Crystal; Case; Method; Remark; Result
S adsorbed on clean Si(100)-p(2×2) with tilted dimers, 10.2 atoms/nm²; reaction 1/2 S2(g) → S(surface), surface unit cell of 1.18 nm²; RPBE//r2SCAN+rVV10; "r2SCAN+rVV10 missed its lab check on metals; a rebuilt layer, which a real surface needn't reach"; "avg. reaction energy, zero to current coverage -1.75 eV; average reaction energy from 6.8 per nm² to this coverage -1.25 eV"
reconstruction of the clean β-phase Si3N4 (0001) face, decorated with 9.3 hydrogen adatoms per nm²; reaction H(g) → H(surface), surface unit cell of 1.50 nm²; r2SCAN+rVV10; "not checked against measurements; a rebuilt layer, which a real surface needn't reach; its edge-sharing tetrahedra may be unusually reactive"; avg. reaction energy, zero to current coverage -3.62 eV
7.5 I/nm² adsorbed on the initially bare 4H-SiC (11-20) surface; reaction HI(g) → I(surface) + 1/2 H2(g), surface unit cell of 1.07 nm²; HSE06//r2SCAN+rVV10; r2SCAN+rVV10 missed its lab check on metals; avg. reaction energy, zero to current coverage -0.77 eV
clean hexagonal La2O3(0001) surface after substitution of 0.8 O nm⁻² by 2 F each; reaction O(surface) + F2(g) → 2 F(surface) + 1/2 O2(g), surface unit cell of 1.20 nm²; r2SCAN+rVV10; not checked against measurements; avg. reaction energy, zero to current coverage -5.60 eV
initially bare Si0.5Ge0.5(100), with buckled dimers (p(2×2)), after adsorbing 19.6 O per nm²; reaction H2O(g) → O(surface) + H2(g), 1.23 nm² cell; HSE06//r2SCAN+rVV10; "r2SCAN+rVV10 missed its lab check on metals; a rebuilt layer, which a real surface needn't reach; one random arrangement of the alloy"; avg. reaction energy, zero to current coverage -1.28 eV
ZrN(100) + 1.2 Br/nm² (adsorbed on the bare surface); reaction Br(g) → Br(surface), surface unit cell of 0.84 nm²; RPBE//r2SCAN+rVV10; not checked against measurements; avg. reaction energy, zero to current coverage -3.71 eV
bare Ag(111) following sulfur adsorption, 6.9 × 10¹⁴ cm⁻² S added; reaction S(g) → S(surface), surface unit cell of 0.86 nm²; RPBE//r2SCAN+rVV10; "r2SCAN+rVV10 missed its lab check; a rebuilt layer, which a real surface needn't reach"; avg. reaction energy, zero to current coverage -3.09 eV
(0001)-oriented GaN with NH2 (θ = 0.75) and NH3 (θ = 0.25) on separate top Ga atoms, after Br-for-NH2 substitution at an areal density of 5.7 × 10¹⁴ cm⁻²; reaction NH2(surface) + 1/2 Br2(g) → Br(surface) + 1/2 N2(g) + H2(g), surface unit cell of 1.05 nm²; r2SCAN+rVV10; "not checked against measurements; a rebuilt layer, which a real surface needn't reach; the polar slab has an unscreened field"; avg. reaction energy, zero to current coverage -0.49 eV
bare Rh(100) following hydrogen adsorption, 10.5 × 10¹⁴ cm⁻² H added; reaction H(g) → H(surface), surface unit cell of 1.15 nm²; r2SCAN+rVV10; "this method missed its lab check; its electronic state is in doubt; r2SCAN+rVV10's magnetism here may be an artefact"; avg. reaction energy, zero to current coverage -2.96 eV
α-quartz SiO2(0001) with 9.7 F per nm², after adsorbing 4.2 HF per nm²; reaction HF(g) → HF(surface, split or whole), 1.44 nm² cell; RPBE//r2SCAN+rVV10; "not checked against measurements; a rebuilt layer, which a real surface needn't reach"; "avg. reaction energy, zero to current coverage -0.34 eV; average reaction energy from 2.8 per nm² to this coverage -0.37 eV"